Computed values

With r²SCAN+rVV10, we obtain for the band of the bend of NH bonded to C and two Co (mixed with the bend of CH bonded to two C; the highest in wavenumber of 3 such; one mode per cell) at the reacting site after the step aniline → NHPh* + H* (aniline dissociates at a bond to H) on uncovered (0001) face of cobalt (A_cell = 0.8 nm²) (remark: not checked against measurements; the product may have lower forms) an absolute IR intensity A per cell (E-field perpendicular to the surface) of 0.5 km/mol.
Calculations on SrF2 [#225] (cubic fluorite phase, [110] tensile loading, zero lateral and shear stresses) with DFT-r2SCAN (remark: past the first instability in r2SCAN) yield a transverse strain perpendicular to the loading direction and to [001] at 30% tensile strain of -6.4 % and a transverse strain perpendicular to the loading direction and to [001] at 32.5% tensile strain of -6.7 %.
With DFT-r2SCAN, we obtain for PtAl2 [Fm-3m] (fluorite-type structure, in compression along [110], other stresses relaxed) a small-strain Young's modulus of 124 GPa.
Calculations on Mg on Al's site next to interstitial H in wurtzite AlN [P63mc] (net spin 0 μB at charge 0 and 1 μB at charge -1, in a metastable form at charge -1) with DD-r²SCAN (remark: one charge is never the lowest (negative U); from an extrapolated curve; such values missed their lab check) yield a Franck–Condon energy E_FC in final charge state -1, from the ground-state geometry of initial charge state 0 of 1.99 eV.
Calculations on a Cl atom (bonded to Si, and to Al of the surface) of intact adsorbed SiHCl3 on a-Al2O3 (7.2 F/nm²) (coverage = 0.90/nm2) with PBEsol ΔSCF on r²SCAN+rVV10 geometries (remark: its lab check passed, but had no case like this; one small patch, and a learned potential made the glass; the surface is metastable, as it has a lower form; at best metastable, as a reacted form is lower) yield an E_B(Cl 2p3/2) (adsorbate-free surface E_vac = 0, calibrated to one experimental line) of 206.93 eV.
Calculations on a substitutional rhenium impurity at the gallium site in InGaZnO4 [#10] (Ga and Zn ordered in rows, charge +2, spin 1, about Cs symmetry, nucleus: In with 6 O at 2.15 to 2.31 Å, 3.69 Å from the atom with the most spin) with DD-PBE0 on HSE06 geometries (remark: the isotropic part lacks core polarization) yield an A_iso(¹¹⁵In) of 22.7 MHz and an axial hyperfine parameter b for indium-115 (with A∥ = a + 2b) of 1.97 MHz.
Calculations on the complex formed by a substitutional lithium impurity at the beryllium site and an oxygen vacancy in bromellite (BeO) (q = +1) with DFT-r2SCAN yield an average net Bader charge of 2 beryllium atoms at a distance of 3.4 Å from the defect centre of 1.72 e, an average net Bader charge of 2 oxygen atoms at a distance of 3.4 Å from the defect centre of -1.73 e and a Bader partial charge q on one oxygen atom lying 4.6 Å from the defect center of -1.73 e.
With optB88-vdW//rev-vdW-DF2, we obtain for CH2CC(ads) → CH2(ads) + C2(ads) on NiAl(100) with Al termination (remark: not checked against measurements) an energy of reaction with all species adsorbed separately of -0.01 eV.